Simulation summary

Ag3 Br4 Cu1 in P-43m, No. 215 / PW91 (remark: doubtful: it includes the strain energy of another functional's geometry) / enthalpy of mixing ΔH_mix from the F-43m end members AgBr and CuBr 2.575 meV atom⁻¹